Simulation summary

According to r2SCAN+D3(BJ), a (11-20) thin film of intermetallic MgBi (roughly 9 Å in thickness, outermost Mg sites occupied by Pb) (remark: doubtful) has a work function Φ of 3.64 eV.
At the PET-OMat-S (machine-learned potential) level, the (11-20) face of Be3CdS3Se (#160) (thickness t = 3.6 Å) shows a γ_surf of 0.13 J/m².
According to non-SCC DFTB+LJ (tight binding), a two-dimensional crystal of 3R graphite (carbon) (thickness of 3 layers) (remark: doubtful: it includes the strain energy of another functional's geometry) has a cleaving energy of 0.61 J/m².
At the Stillinger-Weber (force field) level, ordered CdSe0.5Te0.5 (#8) shows a cell volume per atom of 30.7 Å³ per atom.
According to PET-OMAD-S (machine-learned potential), Nb4C3N2 (C2/m) has a heat of formation of -0.54 eV/atom.
According to PBE+D3(BJ), a two-dimensional crystal of ordered MoSe1.5Te0.5 (#8) (1-layer slab) has an average distance from each atom to its closest neighbor of 2.559 Å, a thickness d from the bottommost to the topmost atom of 3.558 Å, a lattice parameter a of 3.333 Å and a lattice constant b of 5.761 Å.
According to rev-vdW-DF2, SnBiSbTe4 (R3m) has a heat of formation of -0.20 eV/atom.
At the PBE+D3(BJ) level, an Au atom occupying a Ni lattice site in O1-nickel(IV) oxide (-0.5% biaxial strain in the (0001) plane, 1/9 doping) shows a lattice parameter a of 2.804 Å, a lattice constant c of 4.420 Å, a mean dopant-site bond length (CN = 6) of 2.005 Å and a volume change per atom of 0.278 %.